Computed values

## Mg5SSe4 [Immm], at 8 GPa
HSE06 results
computed lowest direct band-gap energy E_dir: 2.914 eV

## FeCoSn4 [I422]
vdW-DF-C09 results
remark: doubtful: it includes the strain energy of another functional's geometry
E_mix (ref. FeSn₂ and CoSn₂, both I4/mcm): 26.98 meV atom⁻¹

## AuPd₂ [No. 15]
HSE06 results
computed bandgap energy: 0.0 eV

## Ag3InCu2Sn2 [Amm2]
HSE06 results
remark: doubtful: it relaxed to a cell whose proportions differ from the given one's by over 8%
atomic volume: 19 Å³/atom

## Zn₂SrP₂ [No. 164]
r²SCAN results
atomic volume: 21 Å³/atom

## KCs₃Te₂ [No. 115]
PET-OMAD-S (machine-learned potential) results
remark: without LO-TO splitting
highest Γ-point phonon frequency: 89 cm⁻¹

## MoTiS₃Te [No. 156]
r2SCAN+rVV10 results
formation energy: -1.0 eV atom⁻¹

## Mo₂Nb [No. 69]
LDA results
lowest zone-center optical phonon frequency (negative if imaginary): 149.7 cm⁻¹

## Zn₃Mg₃S₂Te₃Se [No. 8]
PET-MAD-S 1.6 (machine-learned potential) results
bulk modulus K: 49 GPa

## Au₂K₂RbCsSb₂ [No. 6], -1% isotropic strain within the (001) plane
PBEsol results
atomic volume: 36 Å³/atom

## Sb₂STe₂ [No. 12]
vdW-DF2 results
atomic volume: 34 Å³/atom

## TaV2Pd9 [P-3m1]
PBEsol+DMFT results
largest persistent d-electron local moment in the paramagnet: 2.268 μB
max. instantaneous d moment: 2.729 μB

## InAsS₃ [No. 12]
PET-OMAD-S+D3(BJ) (machine-learned potential) results
lowest zone-center optical phonon frequency (negative if imaginary): -28.63 cm⁻¹

## CaBaSi₄ [No. 164]
r2SCAN-L results
atomic volume: 23 Å³/atom

## Zn₂Cu₄Si₂Se₇S [No. 6]
PBEsol results
formation energy: -0.4 eV atom⁻¹

## IrTi [No. 65], +1.5% isotropic strain within the (001) plane
HSE06 results
remark: without LO-TO splitting
highest Γ-point phonon frequency: 309 cm⁻¹

## Mg₄SeTe₃ [No. 121]
PBEsol results
atomic volume: 31 Å³/atom

## CrV₂Ti [No. 123]
MACE-MPA-0 (machine-learned potential) results
formation energy: 0.0 eV atom⁻¹

## Hg₃Cd₂STe₄ [No. 8], -0.8% [010] uniaxial strain
N12 results
lowest zone-center optical phonon frequency (negative if imaginary): 17.66 cm⁻¹

## lithium metaborate (LiBO₂) [No. 15]
MACE-MPA-0+D3(BJ) (machine-learned potential) results
formation energy: -2.5 eV atom⁻¹
lab value: LiBO2 (P21/c): formation enthalpy -1017.9 kJ/mol

## TlCs₂Cl₃ [No. 71]
AK13 results
mean electronic dielectric constant ε∞: 2.423
directionally averaged long-wavelength refractive index: 1.556

## PdV₅ [No. 65], at 3 GPa
r²SCAN results
lattice parameter a: 4.355 angstrom
b: 12.22 angstrom
c lattice constant: 2.985 angstrom
calculated density: 7.550 g/cm^3
avg. NN distance rNN: 2.487 angstrom
shortest center-to-vertex distance in the Pd coordination polyhedron: 2.625 angstrom

## Na2CuSnCl6 [R3]
HSE06 results
formation energy: -1.2 eV atom⁻¹

## Zr₂NTe [No. 194]
HSE06 results
lowest zone-center optical phonon frequency (negative if imaginary): 88.34 cm⁻¹